DFT results

- Hf2GeSiO8 (No. 82): DFT (PBE) lattice constant a 4.819 Å, lattice constant c 10.56 Å, density 7.932 g/cm³, mean distance to the nearest neighbour 1.798 Å
- Mg4TiN4 (No. 215): HSEsol calculated smallest direct gap 3.841 eV